- Si vacancy near the interface of SiO₂ on the (1-100) face of 4H-SiC, at a depth of 2.8 Å in the 4H-SiC from interface 1, site bound to 4 C: HSE06 (remark: one site in one model; this method missed its lab check) vertical level above valence band of 4H-SiC (charge -1 to -2) 2.74 eV, relaxation energy after the vertical transition (charge -1 to -2) 0.47 eV, vertical level above valence band of 4H-SiC (charge -2 to -1) 1.86 eV, relaxation energy after the vertical transition (charge -2 to -1) 0.41 eV, mass-weighted displacement ΔQ between the charge states (-1/-2) 1.4 amu^½ Å